First-principles data

Compound  Symmetry  Case  Theory  Remark  Highest Γ-point phonon frequency [cm-1]
AuIn3P2Se2  P-4m2  -  r2SCAN meta-GGA  without LO-TO splitting  320
BaLaCuO4  I4mm  +3% biaxial strain in the (001) plane  MACE-MPA-0 (machine-learned potential)  without LO-TO splitting  472
Si2CGe  Fmm2  uniaxially strained by -2.4% along [001]  DFT (PBEsol)  without LO-TO splitting  692
AgCd2Ga  R3m  at the lattice parameters of AgZn2Ga  r2SCAN meta-GGA  without LO-TO splitting  257
Si3Ge2Sn  P3m1  -  GFN1-xTB (tight binding)  without LO-TO splitting  433
Y2IrSi  Amm2  -  PET-OMAD-S (machine-learned potential)  without LO-TO splitting  330
PtS  P4_2/m  +1.5% biaxial strain parallel to (001), zero out-of-plane strain  SevenNet-l3i5 (machine-learned potential)  without LO-TO splitting  400
TiZn2Ga  P4/mmm  -  DFT (PBEsol)  without LO-TO splitting  282
CdSc2S4  P-42m  -  DFT (PBEsol)  without LO-TO splitting  349
BeAg2SnTe4  I-42m  sheared by +0.75% between the [100] and [001] axes  r2SCAN meta-GGA  without LO-TO splitting  441
monoclinic Ag2CO3  -  ε_biax = -0.75% in the (010) plane  PET-OMat-S+D3(BJ) (machine-learned potential)  without LO-TO splitting  1484
Sc3InAl2N6  P-3m1  -  r2SCAN meta-GGA  without LO-TO splitting  737
Ni2CuGa  P4/mmm  -  HSE06 hybrid DFT  without LO-TO splitting  270
CaMnF6  R-3  uniaxially strained by -3% along [0001]  HISS  without LO-TO splitting  680
Zr2Fe2Al  Immm  -  DFT-LDA  without LO-TO splitting  365
Li2BaGeO4  I-42m  -  r2SCAN meta-GGA  without LO-TO splitting  719
Zr2VMo  Fm-3m  -  AM05  not the ground state; without LO-TO splitting  221
Cd3InAlS6  R3m  at the lattice parameters of Zn3InAlS6  r2SCAN+D3(BJ)  without LO-TO splitting  445
BaSc3Al8  P3m1  -  PET-OMat-S (machine-learned potential)  without LO-TO splitting  406
LuAuF6  R-3  -  DFT (PBEsol)  without LO-TO splitting  557
Li4CdN2  R-3m  -  PET-OMat-S (machine-learned potential)  without LO-TO splitting  609
ordered Zr0.25Ti0.75Si  Cm  uniaxially strained by -1% along [100]  r2SCAN meta-GGA  without LO-TO splitting  468
Sc3LiAl2  P4/mmm  -  DFT (PBEsol)  without LO-TO splitting  342
Pt3In  I4/mmm  -  DFT (PBEsol)  without LO-TO splitting  186
CsRbLiInH6  P3m1  +1.6% biaxial strain in the (0001) plane, other dimensions held  DFT (PBEsol)  without LO-TO splitting  1319
SbP3  R3  -  r2SCAN meta-GGA  without LO-TO splitting  405
Cs3AuI2  I4/mmm  on the lattice of Rb3AuI2  DFT (PBEsol)  without LO-TO splitting  96
MgH4O2Br2  C2/m  -  DFT (PBEsol)  without LO-TO splitting  3389
HfTaNbC2  Imm2  -  HSE06 hybrid DFT  without LO-TO splitting  660
ordered HgS0.25Se0.75  P-4m2  -  PET-OMAD-S (machine-learned potential)  without LO-TO splitting  226
In2Ga3As4Sb  R3m  ε_biax = +2% in the (0001) plane  r2SCAN meta-GGA  without LO-TO splitting  251
WCo3Al2  P4/mmm  -1.5% biaxial strain in the (001) plane  HSE06 hybrid DFT  without LO-TO splitting  434